Calculated properties

compound; space group; functional; magnetization M [μB per atom]
triclinic NiFeO(AsO4); P-1; r²SCAN+U; 0.38
hexagonal MgAu2Ga; P6_3/mmc; DFT-r2SCAN; 0.00
NaSn2P2; R-3m; r²SCAN+rVV10; 0.00
tetragonal AgGaTe2 (silver gallium ditelluride); I-42d; HSEsol; 0.00
ScOs2Ge; Fm-3m; DFT-r2SCAN; 0.00
monoclinic CsCr3TeO8; C2/m; r²SCAN+U; 0.00
triclinic KAg(IO3)2; P-1; DFT-r2SCAN; 0.00
LiCa2Pt; Fm-3m; DFT-r2SCAN; 0.00